Calculated properties

## ferroelectric orthorhombic hafnium(IV) oxide, defect pair of an O vacancy and an Al substitutional on Hf, charge +2, spin 1/2, on the O site with 4 Hf at a mean 2.18 Å, about C1 symmetry, nucleus: O with 1 Al at 1.93 Å and 2 Hf at 2.32 to 2.50 Å, with the most spin
PBEsol on HSE06 geometries results
remark: the electron may be partly the host's own
Fermi contact hyperfine coupling a_iso of ¹⁷O: -26.2 MHz
anisotropic ¹⁷O hyperfine coupling constant b (A∥ = a + 2b): -87.6 MHz
eQV_zz/h at the ¹⁷O nucleus: -8.58 MHz
spin density integrated over the atom's Voronoi cell: 0.581 electrons

## hydroxylated α-cristobalite SiO2(101) with 4.9 single silanols per nm², reaction O-SbCl2* + Te(SiMe3)2 → O-SbCl(Te(SiMe3))* + SiMe3Cl (ligand swap with a co-reactant; following O-H* + SbCl3 → O-SbCl2* + HCl; the grafted Sb is bonded to one O of the surface), cell cross-section 1.63 nm² parallel to the surface
r²SCAN+rVV10 results
new Sb-Te bond length in the product: 2.74 Å